| formula | symmetry | case | functional | lattice constant a [angstrom] | unit-cell edge length c [angstrom] | calculated density [g/cm³] | average nearest-neighbour interatomic distance [angstrom] | shortest Fe nearest-neighbour distance [angstrom] | longest Fe bond length in the first coordination shell [angstrom] |
|---|---|---|---|---|---|---|---|---|---|
| Fe3In2 | R-3m | -0.5% biaxial strain in the (0001) plane | DFT (PBEsol) | 5.192 | 19.45 | 8.718 | 2.528 | 2.430 | 2.807 |